Simulation summary

CoGeTe (Pbca), (102) surface, no spin
functional: r²SCAN+rVV10
surface energy: 1.34 J/m²

Cr3Re2C4 (R3m), (10-14) surface, no spin
functional: DFT-PBEsol
surface energy: 3.44 J/m²

(0001) trigonal Ti7La4Pb4O24 surface (P3)
functional: DFT-r2SCAN
surface energy: 0.95 J/m²

(02-21) rhombohedral Sn4TiZr3O12 surface (R3m)
functional: DFT-r2SCAN
remark: perhaps lowered by a distortion
surface energy: 0.95 J/m²

(321) cubic InRu4Sc3 surface (Im-3m)
functional: DFT-r2SCAN
surface energy: 1.96 J/m²

Ag2MgSnTe4 (I-4), (100) surface
functional: r²SCAN+rVV10
remark: perhaps lowered by a distortion
surface energy: 0.49 J/m²

ScS (P-6m2), (10-11) surface
functional: DFT-r2SCAN
surface energy: 0.89 J/m²

W3Ge (Pm-3n), (210) surface
functional: DFT-r2SCAN
surface energy: 2.62 J/m²

(111) tetragonal Ta2RuO6 surface (P4_2/mnm)
functional: DFT-r2SCAN
remark: may be polar
surface energy: 1.71 J/m²

(111) monoclinic In11Co5 surface (P2/m)
functional: DFT-r2SCAN
surface energy: 0.78 J/m²

(011) triclinic Ga3OCl5 surface (P-1)
functional: r²SCAN+rVV10
surface energy: 0.14 J/m²

Ba8In8O19 (Cm), (010) surface
functional: DFT-r2SCAN
surface energy: 0.93 J/m²